First-principles data

compound, symmetry, case, method, remark, result
monoclinic barium zirconium fluoride BaZr2F10, "C2/c, monoclinic", H at an interstitial site (H_i), DD-RSH-CAM, -, transition level above valence band (+1/-1) 8.94 eV; transition level below conduction band (+1/-1) 3.33 eV
orthorhombic lithium niobium chloride LiNb6Cl19, "Pmma, orthorhombic", "vacant Cl site (Va_Cl), Wyckoff 2f, x = 0.25, y = 0.5, z = 0.58", r2SCAN+rVV10 with HSE06 band edges, further charges may be stable, transition level above valence band (+1/0) 0.95 eV; transition level below conduction band (+1/0) 0.73 eV
cubic Sm3Au3Bi4 intermetallic, "I-43d, cubic", C at the Bi position (C_Bi), r2SCAN+rVV10 with HSE06 band edges, 4f levels left out, transition level above valence band (+1/0) 0.19 eV; transition level below conduction band (+1/0) 0.58 eV; transition level above valence band (0/-1) 0.20 eV; transition level below conduction band (0/-1) 0.57 eV
orthorhombic strontium magnesium silicide SrMgSi, "Pnma, orthorhombic", Li at the Mg position (Li_Mg), r2SCAN with HSE06 band edges, -, transition level above valence band (0/-1) 0.01 eV; transition level below conduction band (0/-1) 0.35 eV
monoclinic ZrO2, P21/c, C on O's site next to F on O's site, PBE0, -, transition level above valence band (+5/-1) 3.15 eV
marcasite FeS2, Pnnm, O on S's site, r2SCAN with HSE06 band edges, -, transition level above valence band (+1/0) 0.39 eV; transition level below conduction band (+1/0) 1.85 eV; transition level above valence band (0/-1) 1.74 eV; transition level below conduction band (0/-1) 0.50 eV; transition level above valence band (-1/-2) 2.01 eV; transition level below conduction band (-1/-2) 0.22 eV
3R-CuLaO2, -, C at the O position (C_O), DFT-HSE06, -, transition level above valence band (+4/+3) 0.46 eV; transition level below conduction band (+4/+3) 3.40 eV; transition level above valence band (0/-1) 2.36 eV; transition level below conduction band (0/-1) 1.51 eV; transition level above valence band (-1/-2) 3.00 eV; transition level below conduction band (-1/-2) 0.87 eV
orthorhombic Zn4CdTe4S, "Imm2, orthorhombic", "vanadium at the Zn position, Wyckoff 4d, x = 0, y = 0.41, z = 0.05", DFT-HSE06, -, transition level above valence band (+1/0) 0.67 eV; transition level below conduction band (+1/0) 1.34 eV